DFT results

With DFT-r2SCAN, we obtain for Mn at the Ir(111)/TiN(111) coincidence interface with N-terminated TiN (areal solute density 1/1.02 nm⁻², commensurate 16:13 surface cells, θ = 13.9°, ε(TiN) = 0.8%, 0.8%) (remark: not checked against measurements; an idealized interface, with no sites tried inside the TiN) an E_seg,FS (solute, bulk Ir substitutional site to Ir fracture surface, negative if bound) of -1.67 eV.